| crystal | space group | system | theory | remark | result |
|---|---|---|---|---|---|
| pristine α-Al2O3(0001) | - | C atom (bonded to H and 2 C) of intact adsorbed acetylacetone (enol), adsorbed at an areal density of 0.73/nm² | r2SCAN+rVV10 | at best metastable, as a reacted form is lower | d(C–H) 1.08 Å; shortest C–C bond length 1.37 Å; length of the longest carbon–carbon bond 1.42 Å; height above the topmost non-hydrogen atom of the adsorbate-free surface 3.1 Å |
| adsorbate-free Mo (110) facet | - | C atom (in C6H5S; bonded to H and 2 C, and to Mo of the surface; C-C 1.43 to 1.46 Å, C-surface Mo 2.23 Å; one of 2 alike) of reacted PhSH (split into C6H5S (on Mo) and H (on Mo)), adsorbed at an areal density of 0.89/nm² | r2SCAN+rVV10 | other products may be lower | d(C–H) 1.08 Å; height above the topmost non-hydrogen atom of the adsorbate-free surface 2.3 Å |
| dried amorphous SiO2, with strained, exposed Si and 1.4 free OH per nm² | - | C atom (bonded to 3 H and Si; one of 3 alike) of intact adsorbed SiMe3(NEt2), coverage 0.69 per nm² | r2SCAN+rVV10 | one small patch, and a learned potential made the glass; the surface is metastable, as it has a lower form | d(C–H) 1.09 Å; d(C–Si) 1.86 Å; height above the topmost non-hydrogen atom of the adsorbate-free surface 1.5 Å |
| Ru(0001), with a full layer of H in fcc hollows | - | C atom (bonded to 3 H and C) of intact adsorbed BuNH2, coverage 0.99 per nm² | r2SCAN+rVV10 | - | d(C–H) 1.09 Å; d_C-C 1.52 Å; height above the topmost non-hydrogen atom of the adsorbate-free surface 4.2 Å |
| monoclinic HfO2(-111) hydroxylated to 2.3 bridged and 2.3 terminal OH groups/nm² | - | C atom (in C6H15HfN2; bonded to 2 H, N and C) of the adsorbed product of the step O-Hf(NEtMe)3* → O-Hf(NEtMe)(NMeCHMe)* + HNEtMe (earlier: Hf(NEtMe)4 binds at O-H and loses NEtMe as HNEtMe), adsorbed at an areal density of 0.76/nm² | r2SCAN+rVV10 | the product may have lower forms | d(C–H) 1.09 Å; d(C–N) 1.49 Å; d_C-C 1.53 Å; height above the topmost non-hydrogen atom of the adsorbate-free surface 1.2 Å |
| adsorbate-free Al (111) facet | - | C atom (in C2H6In; bonded to 3 H and In; one of 2 alike) of reacted InMe3 (split into C2H6In (on Al) and CH3 (on Al)), adsorbed at an areal density of 0.91/nm² | r2SCAN+rVV10 | other products may be lower | d(C–H) 1.09 Å; d(C–In) 2.19 Å; height above the topmost non-hydrogen atom of the adsorbate-free surface 3.7 Å |
| silicon (100) surface (2×1) whose dimers each carry one hydrogen atom and one NH2 group, with all the groups on the same side of the row | - | C atom (bonded to H and 2 C; one of 3 alike) of intact adsorbed MgCp2, adsorbed at an areal density of 0.85/nm² | r2SCAN+rVV10 | partly dissociated, with a bond stretched by over 18% | d(C–H) 1.08 Å; d_C-C 1.41 Å; height above the topmost non-hydrogen atom of the adsorbate-free surface 1.8 Å |
| Ir(111), with a quarter layer of O in fcc hollows (2×2) | - | C atom (in C6H5CoO; bonded to H, 2 C and Co; one of 5 alike) of reacted CoCp(CO)2 (split into C6H5CoO (on Ir) and CO (on Ir)), coverage 0.98 per nm² | r2SCAN+rVV10 | other products may be lower | d(C–H) 1.08 Å; shortest C–C bond length 1.42 Å; length of the longest carbon–carbon bond 1.43 Å; d(C–Co) 2.06 Å; height above the topmost non-hydrogen atom of the adsorbate-free surface 2.9 Å |
| adsorbate-free Rh (111) facet | - | C atom (in C5H5; bonded to H and 2 C, and to Rh of the surface; one of 5 alike) of the adsorbed product of the step RuCp2 → Ru(C5H5)* + C5H5*, adsorbed at an areal density of 1.01/nm² | r2SCAN+rVV10 | the product may have lower forms | d(C–H) 1.08 Å; shortest C–C bond length 1.43 Å; length of the longest carbon–carbon bond 1.47 Å; adsorbate–substrate bond distance d(C–Rh) 2.17 Å; height above the topmost non-hydrogen atom of the adsorbate-free surface 2.2 Å |
| adsorbate-free W (110) facet | - | C atom (bonded to H and 2 C, and to 2 W of the surface; C-C 1.49 to 1.50 Å, C-surface W 2.23 to 2.48 Å; one of 2 alike) of intact adsorbed RuCp2, adsorbed at an areal density of 0.88/nm² | r2SCAN+rVV10 | partly dissociated, with a bond stretched by over 18% | d(C–H) 1.12 Å; height above the topmost non-hydrogen atom of the adsorbate-free surface 2.0 Å |
| pristine NiAl(110) | - | C atom (bonded to H and 2 C, and to Ni of the surface; one of 4 alike) of intact adsorbed CpH, adsorbed at an areal density of 1.08/nm² | r2SCAN+rVV10 | - | d(C–H) 1.08 Å; shortest C–C bond length 1.43 Å; length of the longest carbon–carbon bond 1.53 Å; adsorbate–substrate bond distance d(C–Ni) 2.08 Å; height above the topmost non-hydrogen atom of the adsorbate-free surface 2.0 Å |
| fluorinated wurtzite ZnO(10-10), with 11.9 F per nm² | - | C atom (in CHO2; bonded to H and 2 O) of reacted HCOOH (split into CHO2 (on Zn) and H (on O)), adsorbed at an areal density of 0.75/nm² | r2SCAN+rVV10 | the surface is metastable, as it has a lower form; other products may be lower | d(C–H) 1.10 Å; shortest C–O bond length 1.23 Å; d_max(C–O) 1.29 Å; height above the topmost non-hydrogen atom of the adsorbate-free surface 0.2 Å |
| Hf1 O4 Zr1 | No. 7 | nearest-neighbor C_O–H_i pair, polar ortho. phase, Hf and Zr (001) planes stacked alternately, O site of coordination number 3, net charge +3, C1 defect symmetry | HSE06 at r2SCAN's lattice | the structure may be metastable in r2SCAN | C–H bond length at the defect 1.094 Å |